DFT results

| Formula | Symmetry | System | Method | Remark | Result |
|---|---|---|---|---|---|
| Ti3WRu4 | R-3m | (11-20) surface, 8.6 Å film | r²SCAN | doubtful | density of states within about 0.2 eV of the Fermi level 0.683 states/eV per atom |
| orthorhombic Ti$_2$MoC$_3$ (001) surface | No. 62 | 9.1 Å film | r²SCAN | - | density of states within about 0.2 eV of the Fermi level 0.374 states/eV per atom |
| monoclinic Rh$_3$Sn$_4$ (100) surface | No. 12 | 18.8 Å film | HSE | - | density of states within about 0.2 eV of the Fermi level 0.350 states/eV per atom |
| Fr$_2$BiF$_6$ | - | (10$\bar{1}$1)-oriented slab, about 8 Å thick (on the ordered crystal's own axes) | HISS | - | density of states within about 0.2 eV of the Fermi level 0.564 states/eV per atom |
| hexagonal CoSn (10$\bar{1}$0) surface | No. 194 | 13.3 Å film | v2-sregTM | - | density of states within about 0.2 eV of the Fermi level 0.949 states/eV per atom |
| tetragonal Ti$_4$NbGa$_3$ (100) surface | No. 139 | 6.5 Å film | HSE | - | density of states within about 0.2 eV of the Fermi level 0.675 states/eV per atom |
| tetragonal La$_4$Ag$_3$Cu (110) surface | No. 123 | 13.1 Å film | HSE | doubtful | density of states within about 0.2 eV of the Fermi level 0.727 states/eV per atom |
| tetragonal ordered W$_{0.5}$Mo$_{0.5}$Al (110) surface | No. 99 | 9.1 Å film | mBEEF | - | density of states within about 0.2 eV of the Fermi level 0.455 states/eV per atom |
| tetragonal YTaAl (100) surface | No. 129 | 4.1 Å film | HSE | - | density of states within about 0.2 eV of the Fermi level 0.489 states/eV per atom |
| Sr$_2$CoPtO$_6$ | - | (100)-oriented slab, about 8 Å thick | GGA-PBEsol | - | density of states within about 0.2 eV of the Fermi level 0.590 states/eV per atom; spin polarisation near the Fermi level -36.53 %; largest spin moment on one atom 1.948 μB |
| orthorhombic PtCu$_5$Zn$_6$ (001) surface | No. 71 | 11.5 Å film | r²SCAN | - | density of states within about 0.2 eV of the Fermi level 0.290 states/eV per atom |
| orthorhombic Hf$_2$IrPd (010) surface | No. 63 | 9.6 Å film | r²SCAN | - | density of states within about 0.2 eV of the Fermi level 0.814 states/eV per atom |
| trigonal Pd$_4$Cu$_3$Ga$_2$ (10$\bar{1}$0) surface | No. 164 | 14.5 Å film | LDA | - | density of states within about 0.2 eV of the Fermi level 0.293 states/eV per atom |
| YAuBi$_2$ | - | (101)-oriented slab, about 8 Å thick ({112} on the underlying tetragonal axes) | rev-vdW-DF2 | - | density of states within about 0.2 eV of the Fermi level 0.501 states/eV per atom |
| tetragonal YZrGe (100) surface | No. 129 | 16.5 Å film | HSE12s | - | density of states within about 0.2 eV of the Fermi level 0.739 states/eV per atom |
| trigonal Ca$_2$NiC$_2$ (010) surface | No. 164 | 8.9 Å film | GGA-PBEsol | - | density of states within about 0.2 eV of the Fermi level 0.518 states/eV per atom |
| monoclinic Ba$_2$CaTaO$_6$ | No. 12 | - | HISS | - | density of states within about 0.2 eV of the Fermi level 0.698 states/eV per atom |
| Ru5Ni2 | R-3m | (11-20) surface, 6.6 Å film | GGA-PBEsol | - | density of states within about 0.2 eV of the Fermi level 1.447 states/eV per atom |
| tetragonal RhAu$_4$ (101) surface | No. 87 | 10.2 Å film | r²SCAN+SOC | doubtful | density of states within about 0.2 eV of the Fermi level 0.744 states/eV per atom |
| orthorhombic Nb$_8$Ge (110) surface | No. 69 | 8.3 Å film | GGA-PBEsol | - | density of states within about 0.2 eV of the Fermi level 0.970 states/eV per atom |
| tetragonal HfAgGe$_2$ (100) surface | No. 129 | 9.6 Å film | r²SCAN | - | density of states within about 0.2 eV of the Fermi level 0.554 states/eV per atom |
| rhombohedral Mg$_5$Bi (10$\bar{1}$0) surface | No. 155 | 9.6 Å film | r²SCAN | - | density of states within about 0.2 eV of the Fermi level 0.462 states/eV per atom |
| MgFe$_6$Ge$_4$ | - | (0001)-oriented slab, about 13 Å thick (on the ordered crystal's own axes), with Pb for the outermost Ge | MS-B86bl | - | density of states within about 0.2 eV of the Fermi level 0.762 states/eV per atom; spin polarisation near the Fermi level -26.18 %; largest spin moment on one atom 2.302 μB |
| YRhAu2 | I-4m2 | (100) surface, 6.2 Å film | r²SCAN | - | density of states within about 0.2 eV of the Fermi level 0.568 states/eV per atom |
| tetragonal HfNi$_2$Cu (100) surface | No. 139 | 3.8 Å film | HSE | doubtful | density of states within about 0.2 eV of the Fermi level 0.606 states/eV per atom |
| Ta8Ag | I4/mmm | (100) surface, 9.6 Å film | GGA-PBEsol | - | density of states within about 0.2 eV of the Fermi level 1.043 states/eV per atom |
| hexagonal Mg$_3$La$_3$Pd$_2$In | No. 189 | - | HSE | - | density of states within about 0.2 eV of the Fermi level 0.512 states/eV per atom |
| Y3RuNi2 | P4/mmm | (101) surface, 12.7 Å film | r²SCAN | - | density of states within about 0.2 eV of the Fermi level 0.676 states/eV per atom |
| trigonal TiNbMo (11$\bar{2}$0) surface | No. 156 | 4.5 Å film | r²SCAN+D3(BJ)-ATM+SOC | - | density of states within about 0.2 eV of the Fermi level 1.435 states/eV per atom |
| NbW2S5Te | Cm | sheet, 1 layer | r²SCAN | - | density of states within about 0.2 eV of the Fermi level 0.330 states/eV per atom |
| hexagonal ScRuIn | No. 189 | - | r²SCAN | - | density of states within about 0.2 eV of the Fermi level 0.774 states/eV per atom |
| In2PAs | P-6m2 | (11-20) surface, 9.7 Å film | r²SCAN | doubtful | density of states within about 0.2 eV of the Fermi level 0.351 states/eV per atom |